With r²SCAN on r²SCAN+rVV10 geometries, we obtain for the reaction Te-O + NH3 → Te-NH2 + H-O of one molecule with one Te-O bond in TeO$_2$ (amorphous) (search over bonds of this kind, lowest result) (remark: barely checked against measurements; a learned potential made the glass; probably about 0.2 eV too low, to judge by coupled cluster on molecules) a TS energy (relative to the isolated molecule and bare glass) of 0.91 eV.